Relaxed structures from a DFT study of In on P's site at the In core of the 90° Shockley partial in InP (F-43m)

They can include metastable forms and reference structures, such as a clean host or a free molecule. Learned potentials proposed many of the starting structures, and made any amorphous part.

The defect in the dipole's cell (In289P287), relaxed in r2SCAN:
576
Lattice="20.4103 -20.5032 0.021 22.9027 20.5032 -0.0398 0 0 16.707" pbc="T T T"
In 23.604 -16.614 0.019
P 11.427 -10.697 0.02
P 21.138 -7.252 0.008
P 28.307 -7.251 0.006
In 8.989 -6.462 0.04
In 23.546 -6.387 0.004
In 30.709 -6.425 0.026
P 30.788 -3.86 0.01
P 37.708 -3.929 -0.006
P 16.485 -3.843 -0.001
P 23.694 -3.827 0.002
In 18.927 -2.982 0.003
In 26.101 -2.954 -0.006
P 19.339 -0.445 -0.009
P 36.886 2.927 -0.015
P 22.06 2.991 -0.008
P 7.932 3.059 0.039
P 14.993 3.112 -0.006
In 17.367 3.908 0.001
In 24.478 3.863 -0.012
P 31.885 6.346 0.034
P 24.593 6.416 -0.007
P 17.44 6.45 0.011
In 34.312 7.229 -0.013
In 12.664 7.267 -0.012
In 19.831 7.289 -0.002
In 27.016 7.256 -0.003
P 12.657 9.806 -0.007
P 19.849 9.839 0.004
P 27.053 9.814 -0.011
In 15.052 10.633 0.036
In 22.245 10.703 -0.013
In 29.475 10.662 0.001
P 29.454 13.219 -0.024
P 22.204 13.262 -0.022
In 17.404 14.027 -0.007
P 8.922 -3.937 0.053
In 31.867 3.77 0.109
P 15.017 13.181 0.089
In 14.554 0.598 0.224
In 33.193 -3.088 0.287
In 8.139 0.485 0.303
P 33.94 -0.619 0.898
In 12.087 0.595 1.512
P 36.015 -0.634 1.732
In 12.69 -6.326 2.046
P 12.786 -3.749 1.965
P 30.049 -0.497 2.007
In 25.376 0.449 1.994
In 40.885 0.445 2.005
P 11.429 3.043 2.034
In 9.061 7.306 2.047
P 20.864 16.648 2.045
In 23.256 17.517 2.025
P 22.891 20.066 1.986
P 17.634 -17.512 2.074
In 20.043 -16.65 2.076
P 19.916 -14.094 2.084
P 27.069 -14.003 2.087
In 15.033 -13.274 2.09
In 22.314 -13.217 2.092
P 15.041 -10.695 2.09
P 22.283 -10.664 2.091
P 29.45 -10.657 2.086
In 31.863 -9.89 2.095
In 10.231 -9.812 2.124
In 17.465 -9.824 2.093
In 24.683 -9.803 2.09
P 31.852 -7.353 2.096
P 17.519 -7.256 2.103
P 10.264 -7.24 2.127
P 24.721 -7.249 2.091
In 19.942 -6.396 2.096
In 27.122 -6.411 2.089
P 27.229 -3.854 2.08
P 5.243 -3.812 2.074
P 20.097 -3.835 2.104
In 36.525 -3.145 2.096
In 22.52 -2.958 2.085
In 29.627 -3.037 2.095
In 7.677 -2.932 2.116
In 15.296 -2.938 2.078
P 15.909 -0.447 2.143
P 22.931 -0.418 2.062
In 4.79 0.433 2.089
In 18.276 0.428 2.12
P 4.392 2.989 2.06
P 18.498 2.986 2.088
P 25.701 2.993 2.064
In 35.55 3.706 2.072
In 28.158 3.819 2.071
In 13.786 3.947 2.065
In 20.891 3.858 2.087
In 6.734 3.964 2.068
P 35.514 6.3 2.063
P 21.003 6.414 2.088
P 28.24 6.384 2.079
P 13.845 6.481 2.094
In 30.677 7.224 2.128
In 16.248 7.268 2.102
In 23.404 7.283 2.083
P 16.252 9.814 2.12
P 23.442 9.842 2.078
P 30.711 9.801 2.091
In 18.644 10.666 2.094
In 25.853 10.7 2.074
P 18.599 13.219 2.092
P 25.825 13.262 2.059
In 20.987 14.091 2.068
In 28.244 14.128 2.056
In 34.234 -6.538 2.224
P 33.036 2.876 2.247
P 34.175 -4 2.409
P 7.215 -0.409 2.434
In 32.355 0.41 2.647
P 12.332 -0.425 3.892
P 39.588 -0.44 4.024
In 28.825 0.427 4.039
In 37.104 0.416 3.976
In 11.654 -2.895 4.102
P 3.527 -0.448 4.125
P 26.436 -0.432 4.135
In 1.13 0.433 4.124
P 14.924 2.972 4.135
P 36.858 2.957 4.138
P 7.874 3.119 4.15
In 39.295 3.832 4.116
In 10.264 3.95 4.123
P 10.255 6.493 4.129
P 29.519 13.308 4.144
In 24.589 14.093 4.145
P 24.453 16.648 4.125
In 19.656 17.524 4.12
P 21.224 -17.518 4.169
In 23.621 -16.652 4.168
P 16.28 -14.111 4.17
P 23.499 -14.095 4.175
In 18.698 -13.247 4.168
In 25.883 -13.213 4.187
P 11.437 -10.715 4.2
P 18.679 -10.686 4.175
P 25.846 -10.666 4.184
In 28.248 -9.855 4.177
In 13.843 -9.784 4.174
In 21.087 -9.817 4.178
P 21.14 -7.259 4.18
P 28.25 -7.315 4.18
P 13.876 -7.202 4.165
In 30.665 -6.589 4.19
In 16.319 -6.369 4.192
In 23.543 -6.387 4.175
In 9.046 -6.258 4.186
P 30.646 -4.067 4.167
P 37.719 -3.903 4.197
P 16.442 -3.805 4.21
P 23.685 -3.832 4.172
P 9.084 -3.652 4.189
In 3.957 -2.989 4.153
In 18.902 -2.959 4.19
In 26.091 -2.978 4.166
In 14.723 0.399 4.223
In 21.783 0.443 4.188
P 29.353 2.944 4.183
P 22.079 2.993 4.171
In 17.31 3.833 4.172
In 24.497 3.86 4.157
P 31.881 6.337 4.24
P 17.41 6.392 4.188
P 24.614 6.421 4.164
In 34.316 7.208 4.161
In 12.653 7.295 4.178
In 19.804 7.252 4.176
In 27.035 7.279 4.162
P 12.645 9.834 4.18
P 19.834 9.808 4.178
P 27.084 9.848 4.158
In 15.055 10.617 4.215
In 22.229 10.678 4.167
In 29.508 10.727 4.165
P 22.186 13.235 4.157
In 17.405 14.044 4.185
P 19.353 -0.426 4.254
In 31.849 3.761 4.33
P 15.036 13.156 4.265
In 32.934 -3.126 4.488
In 8.36 0.607 4.47
P 32.254 -0.638 5.125
In 10.862 0.604 5.676
P 30.175 -0.631 5.948
P 36.13 -0.509 6.121
In 40.817 0.428 6.127
P 5.21 -3.852 6.239
In 29.588 -3.124 6.24
In 7.626 -2.94 6.245
In 4.608 0.432 6.246
P 4.378 2.992 6.24
P 11.435 3.054 6.187
In 6.747 3.911 6.249
In 13.825 3.864 6.235
In 28.123 3.853 6.244
P 13.836 6.419 6.247
P 35.568 6.377 6.245
In 9.059 7.292 6.224
In 25.85 10.679 6.246
P 25.81 13.238 6.233
In 20.982 14.091 6.242
In 28.226 14.098 6.225
P 20.845 16.649 6.215
In 23.235 17.518 6.211
P 22.842 20.067 6.162
P 17.599 -17.522 6.25
In 20.014 -16.658 6.252
P 19.897 -14.101 6.262
P 27.073 -14.043 6.277
In 15.077 -13.233 6.261
In 22.302 -13.24 6.261
P 15.062 -10.667 6.257
P 22.273 -10.681 6.267
P 29.449 -10.666 6.265
In 31.855 -9.872 6.293
In 10.225 -9.788 6.274
In 17.484 -9.816 6.263
In 24.665 -9.801 6.264
P 17.538 -7.256 6.264
P 24.704 -7.252 6.268
P 31.85 -7.332 6.302
P 10.244 -7.202 6.269
In 19.956 -6.392 6.268
In 27.11 -6.439 6.271
In 12.678 -6.311 6.269
P 27.193 -3.887 6.266
P 20.108 -3.838 6.267
P 12.749 -3.726 6.283
In 36.518 -3.054 6.27
In 22.529 -2.966 6.266
In 15.249 -2.915 6.316
P 6.959 -0.462 6.321
P 22.936 -0.427 6.28
In 18.106 0.434 6.33
In 25.346 0.465 6.254
P 18.477 2.978 6.268
P 25.681 3.007 6.258
In 20.882 3.842 6.257
In 35.645 3.823 6.269
P 20.998 6.402 6.262
P 28.231 6.411 6.26
In 16.231 7.249 6.276
In 23.402 7.267 6.252
In 30.665 7.257 6.301
P 16.245 9.797 6.301
P 23.437 9.826 6.253
P 30.705 9.829 6.262
In 18.639 10.648 6.266
P 18.601 13.199 6.264
In 34.243 -6.53 6.368
P 33.221 2.929 6.426
P 34.2 -3.987 6.483
P 15.646 -0.377 6.456
In 33.851 0.456 6.815
P 10.562 -0.44 8.032
In 29.125 0.434 8.191
In 37.364 0.392 8.158
P 21.211 -17.52 8.341
In 23.605 -16.65 8.339
P 23.503 -14.088 8.347
In 25.877 -13.167 8.336
P 25.867 -10.623 8.349
In 13.85 -9.809 8.35
P 13.904 -7.237 8.332
P 37.704 -3.933 8.349
P 8.864 -3.832 8.348
In 3.976 -2.986 8.337
In 26.102 -2.953 8.348
In 11.274 -2.91 8.267
P 39.748 -0.461 8.261
P 26.637 -0.427 8.265
In 1.088 0.426 8.325
In 8.172 0.419 8.329
In 21.737 0.444 8.35
P 36.881 2.922 8.339
P 7.928 2.995 8.307
P 29.388 2.973 8.309
In 39.292 3.847 8.313
In 10.283 3.917 8.272
In 24.477 3.864 8.346
P 24.594 6.418 8.349
P 10.249 6.46 8.305
In 34.315 7.22 8.332
In 12.655 7.256 8.331
P 12.65 9.797 8.343
P 27.056 9.821 8.342
In 22.239 10.69 8.341
P 22.19 13.247 8.333
P 29.447 13.237 8.326
In 17.399 14.023 8.347
In 24.596 14.1 8.323
P 24.465 16.656 8.301
In 19.652 17.488 8.314
P 16.281 -14.098 8.355
In 18.698 -13.236 8.353
P 11.435 -10.707 8.353
P 18.676 -10.675 8.357
In 21.085 -9.808 8.352
In 28.277 -9.81 8.352
P 28.306 -7.255 8.359
P 21.138 -7.25 8.36
In 8.963 -6.39 8.355
In 16.34 -6.398 8.356
In 23.545 -6.384 8.361
In 30.708 -6.428 8.379
P 30.788 -3.863 8.363
P 16.489 -3.843 8.358
P 23.695 -3.825 8.358
In 18.929 -2.982 8.362
P 3.506 -0.449 8.357
P 19.325 -0.443 8.383
P 22.057 2.991 8.354
P 14.988 3.096 8.351
In 17.364 3.895 8.361
P 31.886 6.345 8.384
P 17.436 6.439 8.364
In 19.827 7.279 8.352
In 27.017 7.261 8.351
P 19.843 9.83 8.357
In 15.045 10.628 8.388
In 29.477 10.674 8.353
P 15.012 13.176 8.442
In 31.867 3.769 8.461
In 33.193 -3.091 8.64
In 14.512 0.587 8.589
P 33.94 -0.621 9.25
In 11.999 0.607 9.839
P 36.012 -0.634 10.09
P 12.762 -3.717 10.291
In 25.378 0.447 10.349
In 6.726 3.954 10.329
P 17.623 -17.51 10.43
In 20.031 -16.644 10.432
P 19.911 -14.09 10.437
P 27.068 -14.014 10.407
In 15.032 -13.274 10.446
In 22.308 -13.212 10.424
P 15.04 -10.695 10.445
P 22.282 -10.66 10.436
P 29.45 -10.669 10.437
In 31.862 -9.895 10.446
In 10.232 -9.822 10.442
In 17.465 -9.826 10.448
In 24.683 -9.805 10.447
P 31.85 -7.357 10.449
P 10.265 -7.252 10.405
P 24.722 -7.252 10.445
In 27.123 -6.413 10.443
In 12.681 -6.304 10.386
P 27.23 -3.856 10.433
P 5.228 -3.825 10.444
In 22.52 -2.961 10.442
In 29.628 -3.039 10.448
In 15.281 -2.94 10.424
P 30.051 -0.498 10.358
P 22.935 -0.422 10.422
In 4.721 0.426 10.423
In 40.844 0.444 10.374
P 4.384 2.987 10.401
P 25.701 2.992 10.419
P 11.413 3.064 10.365
In 35.549 3.706 10.426
In 20.877 3.85 10.447
In 28.158 3.818 10.424
In 13.779 3.953 10.407
P 35.513 6.299 10.414
P 20.994 6.406 10.444
P 28.24 6.382 10.431
P 13.836 6.485 10.442
In 9.063 7.292 10.389
In 23.397 7.276 10.439
P 23.436 9.835 10.433
P 30.71 9.798 10.438
In 18.639 10.661 10.447
In 25.848 10.691 10.43
P 18.593 13.213 10.445
P 25.817 13.253 10.417
In 20.98 14.084 10.424
In 28.237 14.114 10.42
P 20.853 16.639 10.404
In 23.244 17.508 10.394
P 22.833 20.052 10.371
P 17.52 -7.259 10.459
In 19.944 -6.399 10.452
P 20.098 -3.84 10.461
In 36.524 -3.146 10.452
In 7.663 -2.968 10.486
P 7.18 -0.419 10.48
P 15.82 -0.438 10.546
In 18.21 0.422 10.499
P 18.48 2.977 10.454
In 30.676 7.221 10.478
In 16.243 7.265 10.452
P 16.248 9.81 10.472
In 34.232 -6.541 10.578
P 33.036 2.875 10.599
P 34.174 -4.002 10.763
In 32.356 0.41 10.999
P 12.064 -0.368 12.291
In 37.097 0.419 12.339
In 11.626 -2.905 12.443
P 39.576 -0.44 12.402
In 28.829 0.425 12.391
P 7.872 3.236 12.449
P 21.23 -17.513 12.513
In 23.607 -16.597 12.486
P 16.28 -14.11 12.527
P 23.497 -14.055 12.512
In 18.699 -13.246 12.526
In 25.901 -13.231 12.532
P 11.429 -10.709 12.537
P 18.679 -10.687 12.53
P 25.855 -10.68 12.532
In 28.252 -9.858 12.528
In 13.835 -9.778 12.522
In 21.088 -9.821 12.53
P 21.141 -7.264 12.533
P 28.252 -7.318 12.532
P 13.865 -7.192 12.507
In 30.666 -6.589 12.543
In 9.062 -6.372 12.495
In 16.313 -6.37 12.542
In 23.544 -6.392 12.53
P 30.647 -4.067 12.521
P 9.133 -3.808 12.452
P 23.687 -3.838 12.527
In 3.985 -2.992 12.549
In 18.894 -2.968 12.543
In 26.093 -2.981 12.519
P 3.526 -0.445 12.489
P 26.442 -0.436 12.486
In 1.131 0.436 12.469
In 21.771 0.438 12.538
In 8.148 0.737 12.499
P 29.354 2.943 12.535
P 14.876 2.967 12.492
P 22.073 2.987 12.525
P 36.856 2.961 12.496
In 17.277 3.821 12.532
In 39.294 3.834 12.475
In 24.492 3.853 12.51
In 10.298 3.967 12.472
P 17.393 6.382 12.541
P 24.608 6.413 12.518
P 10.259 6.503 12.485
In 19.79 7.245 12.531
In 34.315 7.213 12.51
In 12.658 7.301 12.533
In 27.029 7.268 12.516
P 12.647 9.838 12.534
P 19.827 9.802 12.531
P 27.076 9.833 12.512
In 22.224 10.675 12.522
In 29.5 10.703 12.518
P 22.185 13.234 12.511
P 29.511 13.276 12.497
In 17.404 14.043 12.54
In 24.589 14.096 12.504
P 24.47 16.654 12.484
In 19.653 17.524 12.479
P 37.717 -3.904 12.554
P 16.43 -3.808 12.557
P 19.339 -0.435 12.602
In 14.541 0.404 12.594
P 31.881 6.337 12.591
In 15.057 10.617 12.569
P 15.036 13.156 12.62
In 31.851 3.761 12.683
In 32.934 -3.125 12.842
P 32.256 -0.637 13.479
In 10.626 0.552 14.232
P 30.177 -0.631 14.302
P 36.128 -0.507 14.483
In 40.841 0.433 14.489
In 4.734 0.633 14.46
P 22.874 20.078 14.527
P 17.612 -17.519 14.604
In 20.031 -16.659 14.607
P 19.905 -14.101 14.617
P 27.092 -14.04 14.632
In 15.075 -13.229 14.615
In 22.307 -13.233 14.618
P 15.056 -10.663 14.606
P 22.276 -10.676 14.621
P 29.455 -10.658 14.62
In 31.861 -9.867 14.649
In 10.229 -9.808 14.629
In 17.48 -9.816 14.617
In 24.675 -9.813 14.616
P 17.533 -7.257 14.615
P 24.708 -7.261 14.622
P 10.246 -7.231 14.624
In 19.953 -6.399 14.62
In 27.111 -6.44 14.623
In 12.671 -6.311 14.618
P 5.279 -3.879 14.594
P 27.193 -3.888 14.619
P 20.106 -3.845 14.617
P 12.736 -3.722 14.629
In 7.817 -3.147 14.564
In 29.588 -3.124 14.594
In 36.518 -3.053 14.625
In 22.527 -2.971 14.617
P 22.942 -0.433 14.621
In 25.35 0.461 14.602
P 11.36 3.014 14.566
P 18.464 2.973 14.616
P 25.682 3.003 14.609
P 4.354 3.129 14.579
In 13.776 3.834 14.6
In 20.872 3.838 14.607
In 28.124 3.848 14.597
In 35.644 3.831 14.625
In 6.769 3.908 14.645
P 13.816 6.398 14.606
P 20.99 6.397 14.615
P 28.23 6.405 14.613
P 35.563 6.388 14.601
In 16.215 7.235 14.632
In 9.072 7.302 14.588
In 23.394 7.261 14.605
P 23.43 9.819 14.607
P 30.704 9.818 14.616
In 18.635 10.644 14.619
In 25.842 10.668 14.601
P 18.604 13.197 14.617
P 25.805 13.224 14.587
In 20.984 14.094 14.596
In 28.223 14.078 14.585
P 20.856 16.654 14.569
In 23.247 17.527 14.565
P 31.852 -7.328 14.656
In 34.245 -6.527 14.723
In 15.237 -2.92 14.665
In 7.218 -0.551 14.73
In 18.076 0.43 14.662
In 30.664 7.25 14.655
P 16.241 9.787 14.655
P 34.2 -3.985 14.838
P 15.605 -0.375 14.773
P 33.221 2.932 14.781
In 33.85 0.459 15.171
In 29.125 0.433 16.545
In 37.371 0.397 16.513
P 10.517 -0.498 16.583
P 39.758 -0.458 16.615
P 3.68 -0.388 16.622
P 26.636 -0.427 16.618
P 24.506 16.686 16.647
P 21.23 -17.526 16.694
P 16.284 -14.096 16.707
P 23.508 -14.06 16.712
In 18.703 -13.237 16.708
In 25.896 -13.176 16.701
P 18.677 -10.676 16.71
P 25.874 -10.629 16.706
In 13.846 -9.81 16.703
In 21.088 -9.812 16.71
In 28.28 -9.804 16.706
P 13.898 -7.24 16.682
In 16.335 -6.398 16.707
In 4.03 -2.955 16.653
In 11.299 -2.952 16.665
In 1.212 0.423 16.655
In 21.747 0.444 16.685
P 29.388 2.972 16.664
In 39.301 3.848 16.666
In 10.287 3.944 16.675
P 10.26 6.484 16.674
In 24.611 14.123 16.673
In 19.657 17.491 16.664
